DFT results

crystal  symmetry  theory  ⟨d⟩ from the Ga site to its 6 NNs [Å]
YSc2Ga3N6  Cm  DFT-PBEsol  2.215
Ag2BiGaSe4  C2/m  DFT (r2SCAN)  2.708